Computed values

restructured pre-fluorinated m-HfO₂(-111) carrying F, after O-to-F exchange of 3.1 O nm⁻² at 2 F per O removed, removal of one surface atom as HfF4(g), surface area of 1.31 nm² per cell / rev-vdW-DF2//r2SCAN+rVV10 (remark: not checked against measurements; a rebuilt layer, which a real surface needn't reach; an upper bound) / lowest removal energy found among the sites, with any ligands supplied by the surface: 1.86 eV
SnO₂(110) (rutile, initially clean) + 3.1 HCl(ads) per nm², removal of one surface atom as H2O(g), surface area of 1.29 nm² per cell / RPBE//r2SCAN+rVV10 (remark: not checked against measurements; an upper bound; sensitive to the slab's thickness) / lowest removal energy found among the sites, with any ligands supplied by the surface: 2.58 eV
4H-SiC(0001), with one H on each top Si atom, after replacing 9.2 H per nm² by F, removal of one surface atom as SiF4(g), 0.98 nm² cell / r2SCAN+rVV10 (remark: not checked against measurements; a rebuilt layer, which a real surface needn't reach; an upper bound; on the hexagonally stacked one of this polytype's two terraces) / lowest removal energy found among the sites, with any ligands supplied by the surface: 9.17 eV
Si(110) terminated with 1 ML H (one per top Si atom) and loaded with 3.2 HCl/nm², removal of one surface atom as SiHCl2(g), surface area of 1.25 nm² per cell / HSE06//r2SCAN+rVV10 (remark: not checked against measurements; a rebuilt layer, which a real surface needn't reach; an upper bound) / lowest removal energy found among the sites, with any ligands supplied by the surface: 2.48 eV